InSiS<sub>3</sub> in P-31m was studied in BEEF-vdW, where its m<sub>h</sub>* (harmonic average over directions) equals 1.762 mₑ.
Within TASK, ordered LiSr<sub>0.5</sub>Ca<sub>0.5</sub>As in P-3m1 is found to have a m<sub>h</sub>* (harmonic average over directions) of 0.317 mₑ.
Within DFT (LDA), CsNaCdTe<sub>2</sub> in I-4m2 is found to have a m<sub>h</sub>* (harmonic average over directions) of 0.302 mₑ.
Sr<sub>2</sub>AlGeP in P2<sub>1</sub>/m was studied in HLE17 (remark: doubtful), where its m<sub>h</sub>* (harmonic average over directions) equals 0.257 mₑ.
Within DFT-PBEsol, KCuS in Cmcm (remark: doubtful) is found to have a m<sub>h</sub>* (harmonic average over directions) of 1.127 mₑ.
ordered CaSi<sub>0.5</sub>Ge<sub>0.5</sub>O<sub>3</sub> in Fm-3m was studied in WC, where its m<sub>h</sub>* (harmonic average over directions) equals 0.886 mₑ.
Within DFT-r2SCAN, BaMgGeSe<sub>4</sub> in P4/nbm is found to have a m<sub>h</sub>* (harmonic average over directions) of 0.780 mₑ.
Within r2SCAN+rVV10, Pb3Zn3Se5Te in P3m1 is found to have a m<sub>h</sub>* (harmonic average over directions) of 0.369 mₑ.